Simulation summary

wurtzite InP [P63mc], (10-10) surface, 10.8 Å film by DFT (r2SCAN) → mean nearest-neighbour (NN) spacing 2.513 Å, z_max − z_min of the slab's atomic positions 8.938 Å, closest atom–atom distance 2.449 Å